formula	space group	theory	formation energy from the elements [eV atom⁻¹]
KNb2S4	Pmm2, No. 25	DFT-r2SCAN	-1.43
NaZn2ScO4	P-3m1, No. 164	DFT-HSE06	-2.24
Yb7Au3	P63mc, No. 186	DFT-r2SCAN	-0.65
PbTeF6	Fdd2	DFT-r2SCAN	-2.38